Computed values

MgTl2MnF6 [Fm-3m], S substituting for F, 1 in 18 / PBEsol (remark: doubtful) / substitution energy E_sub: 4.0 eV
Ba2ZnBi2 [Cmc2_1, #36], point defect Sn_Bi (8-fold site), 1/12 substitution / PET-MAD-S 1.6 (machine-learned potential) / substitution energy E_sub: 1.1 eV
KNbO3 [Pm], Hf substituting for K, 1 in 6 / r²SCAN+D3(BJ)-ATM / substitution energy E_sub: 0.4 eV
palladium silicide [Fm-3m, #225], point defect Al_Si, 1/8 substitution / HSE06 (remark: doubtful: it includes the strain energy of another functional's geometry) / substitution energy E_sub: -0.5 eV
Cu2CdSnSe2Te2 [Fmm2, #42], point defect As_Te, 1/8 substitution / r2SCAN / substitution energy E_sub: 0.6 eV
mitrofanovite Pt3Te4, point defect Li_Pt (next to 3 Pt and 3 Te), 1/12 substitution / PET-OMAD-S (machine-learned potential) / substitution energy E_sub: 0.5 eV
CdI2-type SiS2 [P-3m1], Mo substituting for Si, 1 in 9 / r²SCAN+rVV10 / substitution energy E_sub: 0.7 eV
β-Mn-type Mo3Al2C, point defect W_Mo, 1/12 substitution / PET-OMat-S (machine-learned potential) / substitution energy E_sub: 0.2 eV
ScTiAg4 [P4/mmm], Pd substituting for Ag (next to 5 Ag, 4 Sc and 1 Ti), 1 in 16 / SevenNet-0 (machine-learned potential) / substitution energy E_sub: -1.1 eV
Sn3SeTe2 [P-3m1, #164], point defect As_Se, 1/4 substitution / LDA (remark: doubtful: it includes the strain energy of another functional's geometry) / substitution energy E_sub: 0.7 eV
AgTl2AsSe4 [P1, #1], point defect Hg_Ag, 1/4 substitution / PBEsol / substitution energy E_sub: 0.5 eV
gamma-molybdenum monocarbide [P-6m2, #187], point defect Li_Mo, 1/18 substitution / r²SCAN+rVV10 / substitution energy E_sub: 3.9 eV
Y4FeGe8 [Pmm2, #25], point defect Ga_Ge (site 1 of 8), 1/16 substitution / r2SCAN / substitution energy E_sub: 0.1 eV
Ga3AlN3As [Cm, #8], point defect Cd_Al (site 1 of 2), 1/4 substitution / PET-OMat-S (machine-learned potential) / substitution energy E_sub: 2.7 eV
Hf5RuZn4 [P4/mmm, #123], point defect Ti_Hf (site 1 of 3), 1/20 substitution / WC (remark: doubtful: it includes the strain energy of another functional's geometry) / substitution energy E_sub: 0.0 eV
Sn2GeS2Se4 [P3m1, #156], point defect Ga_Sn (next to 3 S and 3 Se), 1/8 substitution / r²SCAN+D3(BJ) / substitution energy E_sub: 0.6 eV
beta-molybdenum diboride [R-3m, #166], point defect Mg_Mo, 1/8 substitution / PET-OMat-S (machine-learned potential) / substitution energy E_sub: 1.9 eV
wolframite-type indium niobate, point defect La_Nb, 1/4 substitution / r²SCAN+D3(BJ)-ATM / substitution energy E_sub: 4.6 eV
rutile germanium dioxide [P4_2/mnm, #136], point defect Li_Ge, 1/8 substitution / HSE06 / substitution energy E_sub: 7.4 eV
ZrTiSnS6, point defect Br_S (site 1 of 2) in a sheet, 1/24 substitution / r²SCAN+rVV10 / substitution energy E_sub: -0.6 eV
Y2AgAl8 [Cmmm, #65], point defect Sn_Al (site 2 of 3), 1/24 substitution / r2SCAN / substitution energy E_sub: 0.4 eV
PdFeCl4 [I-4, #82], point defect Al_Fe, 1/4 substitution / r²SCAN+rVV10 / substitution energy E_sub: -2.3 eV
TaRh [P4/nmm, #129], point defect Mo_Ta, 1/16 substitution / HSE06 (remark: doubtful: it includes the strain energy of another functional's geometry) / substitution energy E_sub: 0.9 eV
Co3GaC [Pm-3m, #221], point defect Si_Ga, 1/7 substitution / PBEsol / substitution energy E_sub: 0.0 eV
BaNiCu2 [R-3m], Pd substituting for Cu, 1 in 16 / PET-OMat-S (machine-learned potential) / substitution energy E_sub: -0.7 eV
magnesium fluoride [Pbcn, #60], point defect Ag_Mg, 1/8 substitution / PET-OMat-S (machine-learned potential) / substitution energy E_sub: 7.7 eV
In3Al5P6As2 [Pm, #6], point defect Hg_In (site 2 of 3), 1/6 substitution / r2SCAN / substitution energy E_sub: 1.8 eV
Y2Rh3Cu [R-3m, #166], point defect Au_Cu, 1/4 substitution / r2SCAN / substitution energy E_sub: -0.4 eV
stannite Cu2HgSiTe4, point defect Pt_Si, 1/5 substitution / TM (remark: doubtful: it includes the strain energy of another functional's geometry) / substitution energy E_sub: 0.7 eV
V4C2PS [P-6m2, #187], point defect B_C, 1/8 substitution / BEEF-vdW / substitution energy E_sub: 0.1 eV
Ba4Ca5 [I4/mmm, #139], point defect Sr_Ba, 1/12 substitution / r²SCAN+SOC (remark: doubtful: it includes the strain energy of another functional's geometry) / substitution energy E_sub: 0.0 eV
W2Ir5Pt [Amm2], Rh substituting for Ir (site 2 of 3), 1 in 20 / PBEsol / substitution energy E_sub: -0.1 eV